Calculated properties

At the DD-PBE0 level, an O vacancy occupied by a single H atom in a-SnO2 (remark: a learned potential made the glass; not checked against measurements) shows a std. dev. of ΔE_r per H over sites, vacancy filled from H2 gas, charge 0 when empty and +1 when filled, Fermi level at the conduction band minimum of 0.87 eV and a std. dev. of ΔE_r per H over sites, vacancy filled from H2 gas, charge +2 when empty and +1 when filled, Fermi level at the conduction band minimum of 0.56 eV.
At the DD-PBE0 level, an O vacancy holding one H in amorphous Ga-Sn-Zn oxide (Ga:Sn:Zn = 1:2:4) (remark: a learned potential made the glass; not checked against measurements) shows a std. dev. of ΔE_r per H over sites, vacancy filled from H2 gas, charge 0 when empty and +1 when filled, Fermi level at the conduction band minimum of 0.33 eV and a std. dev. of ΔE_r per H over sites, vacancy filled from H2 gas, charge +2 when empty and +1 when filled, Fermi level at the conduction band minimum of 0.38 eV.
According to DFT-HSE06, an H-occupied O vacancy in amorphous In-Nb oxide with In:Nb = 5:1 (remark: a learned potential made the glass; not checked against measurements) has a std. dev. of ΔE_r per H over sites, vacancy filled from H2 gas, charge 0 when empty and +1 when filled, Fermi level at the conduction band minimum of 0.37 eV and a std. dev. of ΔE_r per H over sites, vacancy filled from H2 gas, charge +2 when empty and +1 when filled, Fermi level at the conduction band minimum of 0.23 eV.